Computed values

Crystal; Space group; System; Method; Result
HfZrPd₄In₂(112̄0) slab; No. 187; 11.2 Å thick film; DFT (r2SCAN); density of states N(E) averaged over approximately E_F ± 0.2 eV 0.671 states/eV per atom
Y₆BiSe₅(010) slab; No. 12; 18.4 Å thick film; hybrid DFT (HSE06); density of states N(E) averaged over approximately E_F ± 0.2 eV 0.363 states/eV per atom
BaAuSn; No. 44; -; DFT (PBEsol); "density of states N(E) averaged over approximately E_F ± 0.2 eV 0.389 states/eV per atom; VRH shear modulus G 26.34 GPa; isotropic Young's modulus in the Voigt–Reuss–Hill (VRH) scheme 67.23 GPa; ν_H 0.276; longitudinal sound speed in the polycrystalline material 3.086 km s⁻¹; v_t (polycrystal) 1.716 km s⁻¹"
SrCaAg₃(001) slab; No. 63; 9.3 Å thick film; hybrid DFT (HSE06); density of states N(E) averaged over approximately E_F ± 0.2 eV 0.434 states/eV per atom
Hf₃Ni₂Zn₉(010) slab; No. 71; 9.1 Å thick film; mBEEF; density of states N(E) averaged over approximately E_F ± 0.2 eV 0.592 states/eV per atom
Ti₃Ge(010) slab; No. 63; 9.1 Å thick film; HSE12s; density of states N(E) averaged over approximately E_F ± 0.2 eV 0.668 states/eV per atom
Fe2CuAl3; P4/mmm; (110) surface, 6.1 Å film; DFT (r2SCAN); "density of states N(E) averaged over approximately E_F ± 0.2 eV 0.510 states/eV per atom; electron spin polarization in an energy window around E_F -46.84 %; maximum atom-resolved spin moment 2.533 μ_B"
Ti₂Ru₃Ni₂Al₃(110) slab; No. 12; 8.0 Å thick film; DFT-LDA; density of states N(E) averaged over approximately E_F ± 0.2 eV 0.546 states/eV per atom